Crystal  System  Method  Remark  E_t − E_v (+2/0), a-InGaZnO4 [eV]
an O vacancy near the interface of amorphous SiO2 on amorphous InGaZnO4  1.2 Å into the amorphous InGaZnO4 from interface 2  HISS  one site in one model; the glass itself may hold the carrier; includes a wider rearrangement of the stack; a lower structure may be missing; the same calculation in HSE06 missed its lab check  2.69